Computed values

| Compound | Space group | Case | Functional | Result | expt. |
|---|---|---|---|---|---|
| Ca<sub>2</sub>GaGeN | P2<sub>1</sub>/m | (100) surface plane | r²SCAN | E<sub>surf</sub> 0.8 J/m2 | - |
| ZrVO<sub>4</sub> | P2/c | - | r²SCAN | E<sub>f</sub> -3.2 eV atom⁻¹ | - |
| Mg<sub>3</sub>TeSe<sub>2</sub> | Cc | - | DD-r2SCANH with spin-orbit coupling | calculated VBM–CBM gap 3.9 eV | - |
| Cu2BeSnTe4 | I-4 | - | HSE06 | calculated smallest direct gap 0.99 eV | - |
| gallium(III) phosphide | - | - | HSEsol | electronic dielectric constant 8.99; lowest optical phonon frequency at Γ 371 cm-1; maximum phonon frequency ω<sub>max</sub> at Γ (with NAC) 408 cm-1 | electronic permittivity 9.075 (single crystal) |
| Ba<sub>4</sub>In<sub>2</sub>O<sub>6</sub>(O<sub>2</sub>) | P4/mmm | - | r2SCAN+rVV10 | E<sub>f</sub> -2.4 eV atom⁻¹ | - |
| K3BiAs6Se12 | P-3 | - | HSE06 | calculated smallest direct gap 2.08 eV | - |
| AgInTe2 | I-42d | (102) surface | r²SCAN | E<sub>surf</sub> 0.3 J/m2 | - |